Simulation summary

## Mg6Sn2Ge(1 1 0) slab (Immm, orthorhombic), outermost layer 3 Mg, subsurface Sn2Ge, from the bulk band edges
HSE06 results
electron affinity (EA): 2.92 eV

## kyawthuite (BiSbO4), (1 1 -1) surface plane, outermost layer O, subsurface Bi and O, from the bulk band edges
HSE06 results
electron affinity (EA): 2.96 eV